Calculated properties

We ran DFT-PBE on As2CrCsTe7 [#5] (remark: doubtful: the run may have ended in a false, metastable or unconverged electronic or spin state) and found that its net magnetization is 0.00 Bohr magnetons per atom.